First-principles data

When MgMn6Ge6 [Immm, no. 71] is calculated with r²SCAN, the main component V_zz of the EFG tensor at Mg is -0.92 ×10²¹ V/m², the Mg quadrupolar asymmetry parameter η_Q is 0.01, the magnitude of e²qQ/h at the Mg site is 4.41 MHz and the Mg NQR frequency ν_NQR (highest line) is 1.32 MHz. When Ir2AuGa2 [P4/mbm, no. 127] is calculated with r²SCAN, the plasma frequency is 4.84 eV, the RMS Fermi velocity is 5.71 ×10⁵ m/s, the figure of merit ρ_0λ is 12.9 ×10⁻¹⁶ Ω m², the ħω_p,min is 4.60 eV, the Drude plasma energy (maximum over directions) is 5.29 eV and the ρλ product along the best axis is 10.4 ×10⁻¹⁶ Ω m². We ran r²SCAN on ScGaAl6 [Cmmm, no. 65] and found that its closest Al–Al contact distance is 2.57 Å, its nearest-neighbour Ga–Al distance is 2.69 Å and its nearest-neighbour Sc–Al distance is 2.81 Å. We ran r²SCAN on Ta3CS3 [P21/m] and found that its 5d orbital population per Ta atom (occupied states) is 3.8, its 2p orbital population per C atom (occupied states) is 3.3, its E_F-referenced center of mass of the occupied C 2p partial DOS is -5.43 eV, its 3p orbital population per S atom (occupied states) is 4.5 and its E_F-referenced center of mass of the occupied S 3p partial DOS is -4.47 eV. We ran r²SCAN on MgNiRh2B [P4/mmm, no. 123] and found that its volume-specific absorption cross-section σ_abs/V of a small sphere in H₂O (400–700 nm) is 15 μm²/μm³ and its volume-specific absorption cross-section σ_abs/V of a small sphere in H₂O (700–1350 nm) is 3.7 μm²/μm³. When C9H6FNO3S [P-1] is calculated with r2SCAN+rVV10, the magnitude of e²qQ/h at the S site is 17.4 MHz, the S NQR frequency ν_NQR (highest line) is 8.84 MHz, the main component V_zz of the EFG tensor at F is 23.1 ×10²¹ V/m² and the F quadrupolar asymmetry parameter η_Q is 0.13. When ZrRuZn11 [C2/m, no. 12] is calculated with r²SCAN, the volume-specific absorption cross-section σ_abs/V of a small sphere in H₂O (400–700 nm) is 13 μm²/μm³ and the volume-specific absorption cross-section σ_abs/V of a small sphere in H₂O (700–1350 nm) is 4.8 μm²/μm³. When Ti3CuAl2C [Fd-3m, no. 227] is calculated with r²SCAN, the 3d orbital population per Ti atom (occupied states) is 2.9, the E_F-referenced center of mass of the occupied Ti 3d partial DOS is -1.91 eV, the 3d orbital population per Cu atom (occupied states) is 9.6, the E_F-referenced center of mass of the occupied Cu 3d partial DOS is -4.10 eV, the 3p orbital population per Al atom (occupied states) is 2.6 and the E_F-referenced center of mass of the occupied Al 3p partial DOS is -3.25 eV. When BaB2Se4 [Cccm, no. 66] is calculated with r2SCAN+rVV10, the pressure derivative of the band gap is -59.0 meV/GPa, the theoretical band gap volume deformation potential is 2.20 eV, the theoretical derivative of the smallest direct gap with respect to ln V is 1.97 eV and the bulk modulus is 37.3 GPa. When KNaBeBr4 [P21/m] is calculated with r2SCAN+SOC, the valence-band spin splitting Δ_v is 0.00 meV, the α (VB spin splitting) is 0.00 eV Å, the magnitude of the conduction-band spin splitting is 0.00 meV and the conduction-band spin-splitting constant α is 0.00 eV Å. When KTlTiO3 [C2/c] is calculated with r²SCAN, the splitting of the top two valence bands is 0.00 eV. When MnCo2AuN [P4/mmm, no. 123] is calculated with r²SCAN, the 2p orbital population per N atom (occupied states) is 4.4 and the E_F-referenced center of mass of the occupied N 2p partial DOS is -6.31 eV.